DFT results

We ran SevenNet-l3i5 (machine-learned potential) on Ni<sub>2</sub>In [No. 227] and found that its lowest q = 0 optical phonon frequency ν<sub>opt</sub> (minus sign if imaginary) is 47.97 cm⁻¹.
When Mg<sub>2</sub>AgInS<sub>4</sub> [No. 121] is calculated with DFT-PBEsol, the lowest q = 0 optical phonon frequency ν<sub>opt</sub> (minus sign if imaginary) is 57.70 cm⁻¹, the orientationally averaged electronic relative permittivity ε<sub>r</sub>,∞ is 5.577, the long-wavelength index of refraction (isotropic average) is 2.361 and the linear birefringence (e-ray index minus o-ray index) is -0.052.
We ran DFT-PBEsol on Ir2Co5NiGe4 [Fmm2] and found that its lowest q = 0 optical phonon frequency ν<sub>opt</sub> (minus sign if imaginary) is 14.52 cm⁻¹.
When Ga<sub>3</sub>AlPAs<sub>3</sub> [No. 25] (ε<sub>biax</sub> = +1.5% in the (001) plane) is calculated with DFT-PBEsol, the lowest q = 0 optical phonon frequency ν<sub>opt</sub> (minus sign if imaginary) is 72.74 cm⁻¹.
When RbClF2 [R-3m] (on the lattice of KClF2) is calculated with DFT-r2SCAN, the lowest q = 0 optical phonon frequency ν<sub>opt</sub> (minus sign if imaginary) is 85.26 cm⁻¹, the orientationally averaged electronic relative permittivity ε<sub>r</sub>,∞ is 2.138, the long-wavelength index of refraction (isotropic average) is 1.462 and the linear birefringence (e-ray index minus o-ray index) is 0.254.
We ran PET-OMAD-S (machine-learned potential) on CaPbSn2Te4 [P2/m] and found that its lowest q = 0 optical phonon frequency ν<sub>opt</sub> (minus sign if imaginary) is 26.69 cm⁻¹.
We ran SevenNet-l3i5 (machine-learned potential) on Sr<sub>4</sub>SSe<sub>3</sub> [No. 123] and found that its lowest q = 0 optical phonon frequency ν<sub>opt</sub> (minus sign if imaginary) is 44.62 cm⁻¹.
We ran DFT-HSE06 on Ba<sub>2</sub>Zn [No. 140] and found that its lowest q = 0 optical phonon frequency ν<sub>opt</sub> (minus sign if imaginary) is 37.82 cm⁻¹.
We ran DFT-r2SCAN on MnNi3Ga2 [P-3m1] (+1.5% biaxial strain in the (0001) plane, other dimensions held) and found that its lowest q = 0 optical phonon frequency ν<sub>opt</sub> (minus sign if imaginary) is 80.01 cm⁻¹.
We ran EAM (force field) on Pt<sub>3</sub>Ag<sub>2</sub>Cu [No. 164] (uniaxial [11-20] strain of -1%) and found that its lowest q = 0 optical phonon frequency ν<sub>opt</sub> (minus sign if imaginary) is 33.86 cm⁻¹.
We ran DFT-HSE06 on CuCd<sub>2</sub>GaSe<sub>4</sub> [No. 82] (ε<sub>biax</sub> = -2.4% in the (110) plane) and found that its lowest q = 0 optical phonon frequency ν<sub>opt</sub> (minus sign if imaginary) is 48.13 cm⁻¹.
When Cu<sub>3</sub>SbS<sub>4</sub> [No. 215] (lattice fixed to that of Cu<sub>3</sub>AsS<sub>4</sub>) is calculated with DFT-r2SCAN, the lowest q = 0 optical phonon frequency ν<sub>opt</sub> (minus sign if imaginary) is 67.48 cm⁻¹.
When BaCaZnBi<sub>2</sub> [No. 36] (ε<sub>biax</sub> = +1.5% in the (001) plane) is calculated with vdW-DF3-opt2, the lowest q = 0 optical phonon frequency ν<sub>opt</sub> (minus sign if imaginary) is 34.00 cm⁻¹.
We ran PET-OMAD-S (machine-learned potential) on Sc3CdGa2 [P4/mmm] and found that its lowest q = 0 optical phonon frequency ν<sub>opt</sub> (minus sign if imaginary) is 91.47 cm⁻¹.
We ran PET-OMat-S (machine-learned potential) on B19 TiPt and found that its lowest q = 0 optical phonon frequency ν<sub>opt</sub> (minus sign if imaginary) is 64.98 cm⁻¹.
When Ge<sub>2</sub>Si<sub>7</sub>C [No. 160] is calculated with DFT-PBEsol, the lowest q = 0 optical phonon frequency ν<sub>opt</sub> (minus sign if imaginary) is 60.07 cm⁻¹.
When ZrMo2N3 [R32] is calculated with DFT-PBEsol, the lowest q = 0 optical phonon frequency ν<sub>opt</sub> (minus sign if imaginary) is 149.4 cm⁻¹, the phonon contribution to the basal-plane electrical resistivity at 300 K is 35.16 micro-ohm cm, the c-axis resistivity due to electron-phonon scattering at 300 K is 200.2 micro-ohm cm, the electron-phonon coupling strength λ is 0.522 and the electronic MFP λ<sub>e</sub> (T = 300 K) is 3.628 nm.
When HfZr<sub>3</sub>Zn<sub>4</sub> [No. 229] is calculated with MACE-MPA-0 (machine-learned potential), the lowest q = 0 optical phonon frequency ν<sub>opt</sub> (minus sign if imaginary) is 41.99 cm⁻¹.
When Bi<sub>4</sub>O<sub>7</sub> [No. 2] (+2% biaxial strain parallel to (001), zero out-of-plane strain) is calculated with DFT-r2SCAN, the lowest q = 0 optical phonon frequency ν<sub>opt</sub> (minus sign if imaginary) is 37.07 cm⁻¹, the orientationally averaged electronic relative permittivity ε<sub>r</sub>,∞ is 5.994 and the long-wavelength index of refraction (isotropic average) is 2.448.
We ran DFT-PBEsol on zincblende aluminum antimonide (ε<sub>biax</sub> = +0.75% in the (110) plane) and found that its lowest q = 0 optical phonon frequency ν<sub>opt</sub> (minus sign if imaginary) is 307.0 cm⁻¹, its orientationally averaged electronic relative permittivity ε<sub>r</sub>,∞ is 12.13 and its long-wavelength index of refraction (isotropic average) is 3.483. Experiment gives unstrained AlSb (zincblende, F-43m) an electronic permittivity of 10.24 (from refractive index) and a refractive index of 3.4 (300 K).
We ran SevenNet-0 (machine-learned potential) on NbTiN<sub>2</sub> [No. 26] and found that its lowest q = 0 optical phonon frequency ν<sub>opt</sub> (minus sign if imaginary) is 124.4 cm⁻¹.
When AgH<sub>3</sub>N<sub>3</sub>C<sub>3</sub>O<sub>3</sub>Cl [No. 160] is calculated with DFT-PBEsol, the lowest q = 0 optical phonon frequency ν<sub>opt</sub> (minus sign if imaginary) is 24.95 cm⁻¹, the orientationally averaged electronic relative permittivity ε<sub>r</sub>,∞ is 2.836, the long-wavelength index of refraction (isotropic average) is 1.684 and the linear birefringence (e-ray index minus o-ray index) is -0.265.
When MgAg2GeSe4 [I-42m] is calculated with MACE-MPA-0 (machine-learned potential), the lowest q = 0 optical phonon frequency ν<sub>opt</sub> (minus sign if imaginary) is 37.25 cm⁻¹.
We ran PET-OMat-S (machine-learned potential) on Y<sub>2</sub>CoRu<sub>3</sub>P<sub>4</sub> [No. 21] (+2% biaxial strain parallel to (001), zero out-of-plane strain) and found that its lowest q = 0 optical phonon frequency ν<sub>opt</sub> (minus sign if imaginary) is 86.20 cm⁻¹.